Computed values

With hybrid DFT (HSE06), we obtain for the complex formed by a C-for-O substitution and a Cu interstitial defect in monoclinic hafnia (space group P2₁/c, monoclinic) (charge 0, spin 1/2, on the O site with 4 Hf at a mean 2.20 Å, about C1 symmetry, nucleus: Hf with 6 O at 2.04 to 2.31 Å and 1 C at 2.21 Å, 2.21 Å from the atom with the most spin) (remark: hardly checked against measurements for such a metal; the isotropic part lacks core polarization) a ¹⁷⁷Hf Fermi contact hyperfine interaction of -9.06 MHz and a ¹⁷⁷Hf anisotropic hyperfine parameter b (A∥ = a + 2b) of 1.36 MHz.